First-principles data

Crystal & Case & Functional & Remark & Result \\
\hline
C dangling bond with three Si neighbors and an added H atom near the polar 4H-SiC/SiO$_{2}$ interface in model 4 & 0.9 Å from the SiO$_{2}$/4H-SiC(000$\bar{1}$) C-face interface (interface 2), on the 4H-SiC side & HISS & one site in one model; a lower structure may be missing; the same calculation in HSE06 missed its lab check & detachment energy of hydrogen as a free atom, with the charge state staying at 0 4.40 eV; binding energy relative to an isolated H atom (positive if bound) with the Fermi level at the 4H-SiC valence band maximum 4.40 eV; E$_{bind}$(H) (isolated-atom reference, exothermic positive, E$_{F}$ at midgap of 4H-SiC) 4.40 eV; BE w.r.t. free H atom (positive = bound, E$_{F}$ at 4H-SiC CB edge) 2.84 eV \\
oxygen vacancy with an added hydrogen atom near the interface of Al$_{2}$O$_{3}$ deposited on GaN(0001) & depth 2.7 Å in a-Al$_{2}$O$_{3}$ from interface 1 with the Ga face (0001) of GaN & HSE06 & one site in one model; a nearby site is lower; a lower state of another sort isn't counted; not checked against measurements & detachment energy of hydrogen as a free atom, with the charge state staying at 0 1.70 eV \\